* Au₄Ti (space group Pnma), +0.75% biaxial strain in the (001) plane: HSE density of states within about 0.4 eV of the Fermi energy 0.312 states/eV per atom, elastic strain energy 1.520 meV per atom, mean in-plane stress σ∥ (positive = tensile) 1.915 GPa
* Cr2TaNbC4 (space group R3m), R3m order with 20% unlike pairs: r²SCAN density of states within about 0.4 eV of the Fermi energy 0.383 states/eV per atom, degree of spin polarisation around EF 35.53 %, maximum local spin moment 2.183 μB, E − E(R-3m order, 40% unlike pairs) 34.55 meV per atom